First-principles data

Compound, Symmetry, Case, Theory, Remark, Result
reaction Ta((CH3)3CN)(N(CH3)2)3* + H* → Ta((CH3)3CN)(N(CH3)2)2* + HN(CH3)2* on Si-terminated TaSi2(10-12), -, -, r2SCAN+rVV10//rev-vdW-DF2, this method puts whole depositions too far uphill, reaction energy (each species adsorbed separately) -1.20 eV
(110) surface of silicon with every outermost atom terminated by a single hydrogen atom, -, "etch step (*Si)(*SiH)2SiF + HF(g) → (*SiH)2SiF2 + *SiH (HF breaking the Si-Si back bond), simulation cell of 1.25 nm²", r2SCAN+rVV10, -, Si-F distance at the transition state (a bond that the reaction forms) 1.99 Å; Si-H distance at the transition state (a bond that the reaction forms) 2.01 Å; F-H distance at the transition state (a bond that the reaction breaks) 1.01 Å; Si-Si distance at the transition state (a bond that the reaction breaks) 2.90 Å; lower bound on the transition state's imaginary frequency 292 cm-1
hydrogen interstitial (H_i) in the vicinity of the SiO2–4H-SiC(1-100) interface, -, "1.8 Å into the amorphous SiO2 from interface 1, bonded to 1 O at charge +1, bonded to 1 O at charge -1, Fermi level at the VBM of 4H-SiC, against H2 molecules", r²SCAN, "one site in one model; the H stays a proton, with its electrons on the stack's own atoms; not checked against measurements", formation energy (charge 0) 0.44 eV; formation energy (charge -1) 1.68 eV
alpha-quartz silica, -, "carbon–lithium complex (C_Si–Li_i), charge -1, C1 symmetry, atom: the defect's C, with 2 O as neighbours", r²SCAN, -, "on-site force constant (stiffest axis, with all other atoms held) 41.8 eV/Å²; on-site force constant (middle axis, with all other atoms held) 33.2 eV/Å²; on-site force constant (softest axis, with all other atoms held) 3.89 eV/Å²"
an interstitial O2 molecule in amorphous In-Ga-Zn oxide (In:Ga:Zn = 2:1:1), -, "at a site beside a void where it rests at charge 0 as a triplet O2 molecule, with O bonded to In at 2.61 Å, and O bonded to Zn at 2.30 Å, Fermi level at the conduction band minimum, against O2 gas", HSE06 (relaxed in HSE06), "a learned potential made the glass; not checked against measurements, and a related check on crystals missed; without dispersion; one site in one model; includes a lasting rearrangement of the glass", formation energy (charge -1) 0.57 eV; formation energy (charge -2) -0.12 eV
a free-standing (010) film of 10 cation layers cut from β (C2/m) Ga2O3, -, "indexed on a 12.2 × 3.0 × 5.8 Å cell, with 3 × (O replaced by NH) on each face per 69 Å² cell", r2SCAN+rVV10, not checked against measurements, "change from the bulk in the spacing between cation layers 1 and 2 (counted from the surface, mean of both faces) -14.8 %; change from the bulk in the spacing between cation layers 2 and 3 (counted from the surface, mean of both faces) 8.2 %; change from the bulk in the spacing between cation layers 3 and 4 (counted from the surface, mean of both faces) -4.4 %; change from the bulk in the spacing between cation layers 4 and 5 (counted from the surface, mean of both faces) 3.3 %; change from the bulk in the spacing between cation layers 5 and 6 (counted from the surface, mean of both faces) -3.0 %"
IGZO (InGaZnO4), "P2/m, #10", "Li_i migration, with its cations ordered, path: the lowest for long-range travel along one line, charge +1", HSE06, a rival form or path lies close; not checked against measurements, lowest principal value of the saddle's elastic dipole less the ground state's orientation average (positive if it expands the crystal) -1.6 eV; middle principal value of the saddle's elastic dipole less the ground state's orientation average (positive if it expands the crystal) 3.9 eV; highest principal value of the saddle's elastic dipole less the ground state's orientation average (positive if it expands the crystal) 5.6 eV
beryllium-doped InAs (F-43m) with a dopant concentration of 5.6×10²⁰ atoms/cm³ (3.12% of the indium replaced), -, "neutral dopants in a periodic supercell, lattice constants fixed at the undoped r2SCAN+rVV10 values, without SOC", r²SCAN, not checked against measurements, shift of the valence band edge on doping (aligned at the host's cores) 0.028 eV; spectral weight kept by the valence band edge 98 %; share of the valence band edge on Be 0.3 %; shift of the conduction band edge on doping (aligned at the host's cores) 0.067 eV; spectral weight kept by the conduction band edge 100 %; share of the conduction band edge on Be 1.1 %
the gas-phase dissociation SnH3(OH)⁻ → SnH3 + OH⁻, -, -, ωB97M-V//ωB97X-D3(BJ), not checked against measurements; the ion is at best metastable, dissociation energy at 0 K 2.03 eV
amorphous In-Ga-Zn-O (In:Ga:Zn = 4:1:1), -, "O atom (bonded to 3 In and 1 Zn; 3.09 Å from the defect) at interstitial H (charge -1; as H on metal; nearest metals Zn at 1.6 Å, In at 1.8 Å, In at 3.0 Å, Ga at 3.2 Å and In at 3.2 Å)", HSE06 on r2SCAN geometries, such values missed their lab check; a learned potential made the glass; usually not the lowest form at this charge, quadrupole coupling C_Q of ¹⁷O 4.58 MHz
otherwise H-passivated Ge(110) surface, -, "reaction PH2C(CH3)3(g) → PHC(CH3)3* + H* (dissociative adsorption) at two bonded surface atoms (bare Ge and bare Ge), A = 1.36 nm² per surface cell", r2SCAN+rVV10, this method missed its lab check on barriers, activation barrier (from the adsorbed state) 0.98 eV; transition-state energy (relative to the separated reactants) -0.40 eV; reverse barrier 1.05 eV
the gas-phase insertion ZrCl4 + SiH2 → Zr(SiH2Cl)Cl3, -, -, PW6B95-D3(BJ)//ωB97X-D3(BJ), the same calculation in ωB97M-V missed its lab check on transition metals' reaction enthalpies; the bond is only partly broken in the product, reaction enthalpy at 298 K -139.3 kJ/mol
clean Si(001)-(2×1) surface with one Sn substituted just below the reaction site, -, "reaction SiH4(g) → SiH3* + H* (dissociative adsorption) at the two atoms of one dimer (bare Si and bare Si), A = 2.36 nm² per surface cell", transition-state theory on RPBE//r2SCAN+rVV10, r2SCAN+rVV10 missed its lab check on barriers, "log10 of the rate of crossing the barrier in s⁻¹ (from the gas at 1 Torr, per free site, 400 °C) -0.1; log10 of the rate of crossing the barrier in s⁻¹ (from the gas at 1 Torr, per free site, 600 °C) 0.6; log10 of the rate of crossing the barrier in s⁻¹ (from the gas at 1 Torr, per free site, 800 °C) 1.1; log10 of the rate of crossing the barrier in s⁻¹ (from the gas at 1 Torr, per free site, 1000 °C) 1.5"
gas-phase reaction Ti(NMe2)3(OtBu) → Ti(NMe2)2(OtBu) + NMe2, -, -, a collision-limit estimate on r2SCAN-D4//PBE0-D3(BJ), not checked against measurements, log10 of an upper bound on the high-pressure rate constant in s⁻¹ (200 °C) -14.9; log10 of an upper bound on the high-pressure rate constant in s⁻¹ (300 °C) -8.8; log10 of an upper bound on the high-pressure rate constant in s⁻¹ (400 °C) -4.5
[Au(C6H5N3)(H2O)]⁺ in aqueous solution, -, "linear, singlet, ligand bound by 1 ring N, protonated at ring N; ligand, in any protonation state: benzotriazole", ωB97M-V/SMD//B3LYP-D4 with 12 explicit outer waters, -, total intrinsic atomic orbital charge on the outer waters 0.26 e
InTaS2, P-6m2, r2SCAN structure, HSE06, -, "product ρλ of resistivity and mean free path (constant mean free path, along a) 17.4 ×10⁻¹⁶ Ω m²; product ρλ of resistivity and mean free path (constant mean free path, along c) 38.9 ×10⁻¹⁶ Ω m²; product ρλ of resistivity and mean free path (constant mean free path, from the conductivity's mean over directions) 21.3 ×10⁻¹⁶ Ω m²"
gaseous PO(OH), -, name: hydroxooxophosphorus, r2SCAN-D4//ωB97X-D3(BJ), not checked against measurements, vertical ionization energy 10.97 eV; adiabatic ionization energy 10.64 eV; adiabatic electron affinity 0.47 eV; anion vertical detachment energy 0.69 eV
amorphous In-Ga-Zn oxide (In:Ga:Zn = 1:1:4), -, "10 O atoms (those within 4 Å of the defect) at interstitial H (charge -1; as H on metal; nearest metals Zn at 1.6 Å, Zn at 1.8 Å, In at 2.9 Å, Zn at 3.0 Å and In at 3.3 Å)", r²SCAN, "not checked against measurements; a learned potential made the glass; usually not the lowest form at this charge; without the cell's charged background, about 0.2 eV higher per unit of positive charge", mean initial-state O 1s binding-energy shift (relative to the same atoms without the defect) -0.16 eV
hexagonal lanthanum oxide, -, "carbon substituting for lanthanum (CLa), charge +3, spin 1, about C1 symmetry, nucleus: La with 7 O at 2.35 to 2.77 Å, 2.77 Å from the atom with the most spin", HSE06, "a lower, rearranged state exists; not fully relaxed; the isotropic part lacks core polarization", isotropic ¹³⁹La hyperfine coupling a -10.4 MHz; axial ¹³⁹La hyperfine coupling b (A∥ = a + 2b) 0.80 MHz
the gas-phase oxidative addition Ir(acac)(CO) + N2H4 → Ir(acac)(NH2)2(CO), -, acac: acetylacetonate, PBE0-D3(BJ)//ωB97X-D3(BJ), the same calculation in ωB97M-V missed its lab check on activation energies; spin-contaminated, "activation enthalpy at 298 K (from separated reactants, singlet path) -0.8 kJ/mol"
Ruddlesden-Popper Sr4Ti3O10 with 2 La for Sr and 2 Al for Ti in 2 formula units, -, "lowest arrangement found, stress-free, space group C2", r2SCAN+rVV10, not checked against measurements, share of O in the valence band edge 0.97; share of Ti in the conduction band edge 0.95
rutile GeO2, P42/mnm, "Ga on Ge's site, charge -1, no free-carrier scattering, 1e20 defects/cm³", PBEsol (partly with r2SCAN force constants) + T-matrix and Boltzmann transport, the same calculation in r2SCAN missed its lab check on dopants that give free carriers; the defect's scattering is probably a little low, lattice thermal conductivity at 300 K (perpendicular to c) 35.8 W/(m K); lattice thermal conductivity at 300 K (along c) 58.2 W/(m K)
"fcc-Ir(111)/rs-TaN(111)/fcc-Ir(111) with an Ta-terminated, 3-atomic-layer TaN film", -, "bottom-up layer order, 4:3:4 surface meshes in the common cell, largest strain 0.7%, in-plane misorientation of close-packed rows 30° between layers 1 and 2 and 30° between layers 2 and 3, crystal axes of the two leads aligned", PBEsol + Landauer transport, the same calculation in r2SCAN missed its lab check on sharp joins of pure metals; an idealized interface, specific resistance 0.897 fΩ m²; mean electron reflection probability 63.1 %; Landauer conductance per area 0.7027 ×10¹⁵ S/m²
InSb, F-43m, "in tension along [111], other stresses relaxed", r²SCAN, -, "transverse strain (perpendicular to the load and to [1-10], at 15% tensile strain) -2.0 %; transverse strain (perpendicular to the load and to [1-10], at 17.5% tensile strain) -2.0 %; transverse strain (perpendicular to the load and to [1-10], at 18.8% tensile strain) -2.0 %; transverse strain (perpendicular to the load and to [1-10], at 20% tensile strain) -1.9 %"
a-In-Zn-O (cation ratio In:Zn = 2:1), -, "O atom (bonded to 4 In; 1.73 Å from the defect) at interstitial H (charge -1; as a hydroxyl; nearest metals In at 2.3 Å, Zn at 2.3 Å, In at 2.4 Å, In at 2.5 Å and In at 2.9 Å)", r²SCAN, "not checked against measurements; a learned potential made the glass; it may ionize in a larger cell; metals trap two of the electrons, and in HSE06 such forms are almost never as stable as charge +1; includes a lasting rearrangement of the glass; without the cell's charged background, about 0.2 eV higher per unit of positive charge; with the core hole its sign may differ", initial-state O 1s binding-energy shift (relative to its element's mean in the defect-free film) -0.34 eV; initial-state O 1s binding-energy shift (relative to the same atom without the defect) -0.23 eV
ML GeS (structure type: SnS), -, "at +4% strain along the armchair axis with the other axis held, uniform polarization reversal at fixed lattice, s is the path length over all atoms", r2SCAN+rVV10, not checked against measurements, energy relative to the start at s = 0.22 Å 87.7 meV per 4-atom cell; energy relative to the start at s = 0.49 Å 436.3 meV per 4-atom cell; energy relative to the start at s = 0.82 Å 740.9 meV per 4-atom cell; energy relative to the start at s = 1.38 Å 299.8 meV per 4-atom cell; energy relative to the start at s = 1.79 Å 255.9 meV per 4-atom cell
the reaction AlClF2* → AlF2* + Cl* on Al/Co-terminated CoAl(110), -, -, RPBE//rev-vdW-DF2, -, activation barrier from the adsorbed reactant 0.11 eV; energy of the transition state relative to the gas-phase reactant -1.06 eV
clean Mo(110) surface, -, "C atom (bonded to O and 2 C, and to Mo of the surface) of intact adsorbed acetylacetone (enol), surface coverage 0.89 nm⁻²", PBEsol ΔSCF on r2SCAN+rVV10 geometries, "its lab check passed, but had no case like this", "core-level C 1s binding energy (from the Fermi level, calibrated to one measured line) 286.06 eV"
gaseous InF(NH2), -, name: amidofluoroindium, PBE0-D3(BJ)//ωB97X-D3(BJ), not checked against measurements, vertical ionization energy 8.82 eV; adiabatic ionization energy 7.76 eV; vertical electron affinity 1.90 eV; adiabatic electron affinity 2.28 eV; anion vertical detachment energy 2.56 eV
"wz-GaN:Zn,Hf with 25% Zn and 25% Hf as percentages of all cation sites", -, "fully relaxed Ga24Zn12Hf12N48 supercell, one special quasi-random structure", PBEsol, the same calculation in HSE06 missed its lab check, calculated band gap (counting any defect levels) 1.30 eV
zinc selenide (ZnSe), -, boron substituting for selenium (BSe), DD-RSH-CAM, -, highest stable charge 1 e; lowest stable charge -2 e
a single Cu adatom on W(110) with Mo in a quarter of its top layer, -, -, r2SCAN+rVV10, the added element's arrangement is assumed, distance to the nearest W atom (at its lowest site) 2.51 Å; height above the clean surface's outermost atom (at its lowest site) 1.87 Å; Bader charge (at its lowest site) -0.26 e; magnitude of its Hirshfeld spin moment (at its lowest site) 0.00 μB